First-principles data

YNiSn3 [Pbcm], (201) surface, no spin by r2SCAN → E_vac − EF 3.95 eV
RbSc2F7 [Cmmm] by HSE06 → calculated band gap Eg 8.29 eV
pilsenite (Bi4Te3) [R-3m] by r2SCAN with spin-orbit coupling → E_inv (r2SCAN, negative for inverted bands) -1.18 eV
In2BiSe (103) [I41/amd] by r2SCAN+rVV10 → E_vac − EF 4.44 eV
ZnO by HSE06 → calculated band gap Eg 2.55 eV [experimental value: band gap = 3.37 eV (wurtzite, bulk)]
SrMo2TeO9 [P21] by r2SCAN → calculated density 5.11 g/cm³, energy above the lowest-energy combination of other phases 31 meV/atom, atomisation energy per atom 5.26 eV/atom
Ni3Cu [Pm-3m] by the RPA on formation and cohesion (on r2SCAN's orbitals) → RPA atomization energy per atom 4.01 eV/atom, RPA formation energy -0.001 eV/atom
Zr2MoIn [P4/mmm] by PBEsol+DMFT at 600 K with a fixed double counting → relative DMFT spectral weight of the magnetic ions at the poorer gap edge (taken as 0 for no gap or a gap set by a wide band) 0.00 %
Cu2GeTeS2 [Imm2] by r2SCAN → calculated density 5.19 g/cm³, energy above the lowest-energy combination of other phases 25 meV/atom, atomisation energy per atom 3.61 eV/atom
Ti5Co [Cmcm] by r2SCAN → volume per atom 15.9 A^3/atom
MnNiAl2 [P4/mmm] by r2SCAN → enthalpy of formation -0.49 eV/atom
BaSr3Si4O12 [C2] by r2SCAN → calculated density 4.14 g/cm³, energy above the lowest-energy combination of other phases 74 meV/atom, atomisation energy per atom 6.20 eV/atom